First-principles data

We ran MACE-MPA-0 (machine-learned potential) on ordered GaP0.2As0.8 (R3m) and found that its lowest optical-branch frequency at the BZ center (negative for an imaginary mode) is 44.68 cm-1.